Calculated properties

At the PBE+D3(BJ) level, a nanosheet of BiSbGa2Te6 [Pm, monoclinic] (2-layer-thick film) shows a cleavage energy E_cl of 0.36 J/m².

According to hybrid DFT (HSE06), a (110) slab of rock-salt lead monoselenide [Fm-3m, cubic] (4.4 Å thin film) has a calculated direct band gap of 2.373 eV. When bulk PbSe (rocksalt, Fm-3m) is measured, the smallest direct gap is 0.29 eV (300 K, direct).

At the revTPSS level, magnesium copper zirconium carbide (MgCu2ZrC2) [P4/mmm, tetragonal] shows a density of states within about 0.4 eV of the Fermi energy of 0.482 states/eV per atom.

According to DFT (PBEsol), ordered Al0.75In0.25As0.25Sb0.75 [R3m, rhombohedral] has a V/N of 28.7 A^3/atom.

According to DFT (r2SCAN), a (110) slab of Ru-Fe-Ni compound RuFe2Ni [P4/mmm, tetragonal] (6.3 Å thin film) has a calculated bandgap energy of 0.00 eV.

According to DFT (r2SCAN), N on the O site (N_O) (site 2 of 4) in cadmium zinc oxide (CdZn2O3) [R3, rhombohedral] (x_N = 4.17%) has a total spin magnetic moment of the cell of 1 μ_B and a maximum local spin moment of 0.328 μ_B.

At the DFT (PBE) level, beryllium aluminium oxide [P21/m, monoclinic] shows a transverse elastic wave velocity in the polycrystal of 4.806 km s⁻¹ and a Debye characteristic temperature from elastic data of 729.5 K. In experiments on BeAl2O4 (olivine, Pnma), the transverse speed of sound is 6.529 km/s (298 K, Hill average from single-crystal constants, ultrasonic pulse) and the Debye temperature is 1072.1 K (298 K, from elastic constants, ultrasonic pulse).

At the PET-MAD-S 1.6+D3(BJ) (machine-learned potential) level, gallium aluminum selenide (GaAlSe3) [Cm, monoclinic] shows a wavenumber of the lowest-lying optical phonon at the Brillouin zone centre (negative if imaginary) of 57.60 1/cm.

According to DFT (PBE), a (100) slab of ordered Ga0.6Al0.4Sb [Imm2, orthorhombic] (6.5 Å thin film) (remark: doubtful) has a work function of 4.54 eV.

According to RPBE, the Co-Ag compound Co3Ag [Pm-3m, cubic] has a magnetization M of 1.32 μ_B/atom.

According to TPSS, a (11-20) slab of Al3P2As [P3m1, trigonal] (9.8 Å thin film) (remark: doubtful: it includes the strain energy of another functional's geometry) has a surface energy per unit area of 0.84 J/m².

According to PET-OMat-S (machine-learned potential), Zn on the In site (Zn_In) (site 1 of 2) in scandium indium aluminum nitride (ScIn2Al3N6) [P3m1, trigonal] (1 out of 6) has a substitutional energy of 0.62 eV.

At the MACE-MPA-0 (machine-learned potential) level, manganese rhenium antimonide (MnReSb8) [P1, triclinic] shows a compression modulus of 48 GPa.

According to DFT (PBE), a (10-10) slab of titanium palladium germanide (TiPdGe) [P-62m, hexagonal] (9.6 Å thin film) has a surface energy per unit area of 1.69 J/m².

At the r2SCANh level, scandium indium gallium oxide (ScInGa2O6) [P3m1, trigonal] shows a calculated widest band gap in the vicinity of the Fermi level of 3.442 eV and a calculated energy gap between occupied and unoccupied states of 3.442 eV.

According to DFT (r2SCAN), a (010) slab of magnesium zinc oxide (Mg5ZnO6) [Cmmm, orthorhombic] (19.0 Å thin film) has an electron affinity χ of 1.41 eV.

At the DFT (LDA) level, CdBiS2Br [C2/m, monoclinic] (remark: doubtful: it includes the strain energy of another functional's geometry) shows a formation energy from the elements of -0.70 eV atom⁻¹.

According to PBE+D3(BJ), Bi substituting for Ta in TaNbS3Se [P3m1] (1 in 4) has a lattice parameter a of 3.414 Å, a unit cell dimension c of 11.78 Å, a mean dopant–neighbour distance over the 6 closest atoms of 2.703 Å and a relative change in mean atomic volume of 4.786 %.

According to DFT (PBEsol), epsilon-tantalum(III) nitride [P-62m, hexagonal] has a density of states within about 0.2 eV of the Fermi energy of 0.100 states/eV per atom.

According to DFT (PBEsol), F on the O site (F_O) (next to 1 Sc and 2 Ta) in scandium orthotantalate [Cmmm, orthorhombic] (-3% (100) epitaxial strain ({110} in tetragonal indexing), dopant fraction 1/16) (remark: doubtful: the moment doesn't fit the electron count, so bands are partly filled on this k-mesh) has a total spin magnetic moment of the cell of 0.500 μ_B and a maximum local spin moment of 0.125 μ_B.

At the DFT (r2SCAN) level, neutral Li in an interstitial position (Li_i) in rock-salt scandium monoarsenide (32 atoms per supercell) shows a density of states within about 0.4 eV of the Fermi energy of 0.138 states/eV per atom.

At the SevenNet-l3i5 (machine-learned potential) level, neutral Li in an interstitial position (Li_i) in In2GeSiO7 [Cm, monoclinic] (33-atom supercell, elemental reference states) shows an E_form of -1.23 eV.

According to SevenNet-0 (machine-learned potential), a neutral Sc-on-Hg antisite (site 1 of 2) in ZrScHg6 [P-6m2] (24-atom cell, from the pure elements) has an E_form of -0.84 eV.

According to DFT (PBEsol), a (100) slab of hafnium(IV) silicate [P-421m, tetragonal] (6.7 Å thin film) has a calculated direct band gap of 3.457 eV.